Simulation summary

monolayer InSe on Ru(11-20) was studied in r²SCAN+rVV10 with HSE06 band edges (remark: the sheet didn't stay whole; this method failed a lab check: a barrier's change between two contacts, against spectra), where its electron barrier equals 0.987 eV and its hole barrier equals 1.425 eV.

Within r²SCAN+rVV10 with HSE06 band edges, cubic SrTl(100) on orthorhombic LaYO3(100) (remark: this method failed a lab check: a barrier's change between two metals on one substrate) is found to have an electron barrier of 1.45 eV and a hole barrier of 4.91 eV.

Pt3Sn(111) on Ga2O3(100) (β-gallia structure) was studied in r²SCAN+rVV10 with HSE06 band edges, where its electron barrier equals 1.12 eV.

Within r²SCAN+rVV10 with HSE06 band edges, hexagonal Ti2AlC(0001) on scheelite-type SrZnF4(101) (remark: this method failed a lab check: a barrier's change between two metals on one substrate) is found to have an electron barrier of 0.89 eV and a hole barrier of 6.77 eV.

the PdSb2/AlP(001) metal-semiconductor junction was studied in r²SCAN with HSE06 band edges (remark: this method failed its lab check), where its electron barrier equals 0.93 eV and its hole barrier equals 1.33 eV.

the Zr3Ir/SiGe(110) metal-semiconductor junction was studied in r²SCAN with HSE06 band edges (remark: this method failed its lab check), where its electron barrier equals 0.54 eV and its hole barrier equals 0.49 eV.

Pm-3m ScPd3(100) on Fm-3m MgSe(100) was studied in r²SCAN+rVV10 with HSE06 band edges (remark: this method failed a lab check: a barrier's change between two metals on one substrate), where its electron barrier equals 1.00 eV and its hole barrier equals 1.54 eV.

Within r²SCAN with HSE06 band edges, the AuSn/6H-SiC(0001) metal-semiconductor junction (remark: this method failed its lab check) is found to have an electron barrier of 1.25 eV and a hole barrier of 1.66 eV.